Calculations on C22H18O2 in P-1 (at 4 GPa) with rVV10 (remark: doubtful) yield a harmonic mean of the directional hole effective masses of 3.214 mₑ.
With DFT (LDA), we obtain for ordered PbS0.4Se0.2Te0.4 in I4mm a harmonic mean of the directional hole effective masses of 0.304 mₑ.
Calculations on orthorhombic CdP2 (+2% biaxial strain in the (100) plane, other dimensions held) with MVS yield a harmonic mean of the directional hole effective masses of 0.631 mₑ.
Calculations on lanthanum silver gold oxide (La2AgAuO4) in P-1 (-1% uniaxial strain along [010]) with DFT-r2SCAN (remark: doubtful) yield a harmonic mean of the directional hole effective masses of 0.857 mₑ.
With r2SCAN+rVV10, we obtain for C10H10Cl2N2Pd in C2/m (remark: doubtful) a harmonic mean of the directional hole effective masses of 4.801 mₑ.
Calculations on Zn2OS in Pmmn with DFT-PBEsol yield a harmonic mean of the directional hole effective masses of 0.561 mₑ.
With MGGAC, we obtain for Sr2ZnNSb in P21/m a harmonic mean of the directional hole effective masses of 0.267 mₑ.
Calculations on ecandrewsite (ZnTiO3) (+0.5% uniaxial strain along [0001]) with DFT-r2SCAN yield a harmonic mean of the directional hole effective masses of 1.433 mₑ, a strain energy per atom of 0.150 meV atom⁻¹ and a uniaxial stress (tension positive) of 1.113 GPa.
With HLE16, we obtain for calcium aluminum sulfide (Ca2Al2S5) in P-3m1 (on the lattice of Ca2Al2Se5) a harmonic mean of the directional hole effective masses of 1.230 mₑ.
Calculations on F in I4/m (at 4 GPa) with vdW-DF-cx yield a harmonic mean of the directional hole effective masses of 4.275 mₑ.
Calculations on Ga3BP4 in I-42m with PBEsol+D3(BJ) yield a harmonic mean of the directional hole effective masses of 0.254 mₑ.
Calculations on H8NC3Cl in P21/c (+1.2% uniaxial strain along [010]) with PBEsol+D3 yield a harmonic mean of the directional hole effective masses of 3.627 mₑ.